First-principles data

With HSEsol, we obtain for VRu₃ (P6₃/mmc) a density of states within about 0.2 eV of the Fermi energy of 1.074 states/eV per atom.